Task: estimate the r²SCAN result for the (110) surface of Nb4RhPt3 in P4/mmm (7.9 Å film).
Answer: specific surface energy 2.6 J/m²